| Compound | System | Method | Remark | Result |
|---|---|---|---|---|
| the gas-phase protolysis RhF5I + HI → RhF4I2 + HF | - | transition-state theory with Eckart tunneling on ωB97M-V//ωB97X-D3(BJ) | this method missed its lab check on rates; in ωB97M-V at 300 °C it's limited by collisions, so only an upper bound; spin-contaminated; a ground state's spin is unsure; needs a change of spin, so may be far slower; a far lower saddle may exist; overstated, as the saddle lies below the reactants; a path in another spin may be far faster | log10(k∞/k_coll) at 100 °C, quartet path 0.0; log10(k∞/k_coll) at 200 °C, quartet path 0.0; log10(k∞/k_coll) at 300 °C, quartet path 0.0; log10(k∞/k_coll) at 400 °C, quartet path 0.0 |
| the gas-phase ligand exchange MoO2(acac)2 + SiH(CH3)3 → MoH(O)2(acac) + Si(CH3)3(OC(CH3)(CHC(CH3)(O))) | acac: acetylacetonate | transition-state theory with Eckart tunneling on ωB97M-V//ωB97X-D3(BJ) | not checked against measurements; part of the path wasn't followed, so the barrier may be higher | common logarithm of the limiting high-pressure reaction probability per collision at 100 °C -24.6; common logarithm of the limiting high-pressure reaction probability per collision at 200 °C -20.8; common logarithm of the limiting high-pressure reaction probability per collision at 300 °C -18.3; common logarithm of the limiting high-pressure reaction probability per collision at 400 °C -16.5 |
| gas-phase reaction HfCp2Cl2 + Si(NH2)4 → Hf(NH2)Cp2Cl + SiCl(NH2)3 | second reactant: a molecular model of an amino group; surface modeled: silicon nitride | transition-state theory with Eckart tunneling on ωB97M-V//ωB97X-D3(BJ) | not checked against measurements; part of the path wasn't followed, so the barrier may be higher | common logarithm of the limiting high-pressure reaction probability per collision at 100 °C -17.5; common logarithm of the limiting high-pressure reaction probability per collision at 200 °C -15.1; common logarithm of the limiting high-pressure reaction probability per collision at 300 °C -13.5; common logarithm of the limiting high-pressure reaction probability per collision at 400 °C -12.4 |
| gas-phase silylation Co(acac)2 + SiH₂Cl₂ → Co(SiHCl₂)(acac) + Hacac, with Hacac as the enol form of acetylacetone | Hacac: acetylacetone (enol), acac: acetylacetonate | transition-state theory with Eckart tunneling on ωB97M-V//ωB97X-D3(BJ) | not checked against measurements | common logarithm of the limiting high-pressure reaction probability per collision at 100 °C -25.6; common logarithm of the limiting high-pressure reaction probability per collision at 200 °C -21.3; common logarithm of the limiting high-pressure reaction probability per collision at 300 °C -18.5; common logarithm of the limiting high-pressure reaction probability per collision at 400 °C -16.5 |
| protonolysis reaction WCl₅(g) + HBr(g) → WBrCl₄(g) + HCl(g) | - | transition-state theory with Eckart tunneling on ωB97M-V//ωB97X-D3(BJ) | this method missed its lab check on rates; strong spin-orbit coupling is left out | common logarithm of the limiting high-pressure reaction probability per collision at 100 °C -6.0; common logarithm of the limiting high-pressure reaction probability per collision at 200 °C -5.5; common logarithm of the limiting high-pressure reaction probability per collision at 300 °C -5.2; common logarithm of the limiting high-pressure reaction probability per collision at 400 °C -4.9 |
| homogeneous gas reaction in which TiH₃Cl and SiH₄ swap ligands to yield TiH₄ and SiH₃Cl | - | transition-state theory with Eckart tunneling on ωB97M-V//ωB97X-D3(BJ) | not checked against measurements | common logarithm of the limiting high-pressure reaction probability per collision at 100 °C -17.6; common logarithm of the limiting high-pressure reaction probability per collision at 200 °C -14.5; common logarithm of the limiting high-pressure reaction probability per collision at 300 °C -12.6; common logarithm of the limiting high-pressure reaction probability per collision at 400 °C -11.2 |
| protonolysis reaction Mo(OH)₂Cl₂(g) + H₂O(g) → Mo(OH)₃Cl(g) + HCl(g) | - | transition-state theory with Eckart tunneling on ωB97M-V//ωB97X-D3(BJ) | this method missed its lab check on rates; overstated, as the saddle lies below the reactants | common logarithm of the limiting high-pressure reaction probability per collision at 100 °C -4.5; common logarithm of the limiting high-pressure reaction probability per collision at 200 °C -4.2; common logarithm of the limiting high-pressure reaction probability per collision at 300 °C -4.2; common logarithm of the limiting high-pressure reaction probability per collision at 400 °C -4.2 |
| gas-phase metathesis reaction between V(N(CH₃)₂)4 and SiH₂Cl₂ yielding V(N(CH₃)₂)3Cl plus SiH₂ClN(CH₃)₂ | - | transition-state theory with Eckart tunneling on ωB97M-V//ωB97X-D3(BJ) | not checked against measurements; part of the path wasn't followed, so the barrier may be higher | common logarithm of the limiting high-pressure reaction probability per collision at 100 °C -10.2; common logarithm of the limiting high-pressure reaction probability per collision at 200 °C -9.5; common logarithm of the limiting high-pressure reaction probability per collision at 300 °C -9.0; common logarithm of the limiting high-pressure reaction probability per collision at 400 °C -8.6 |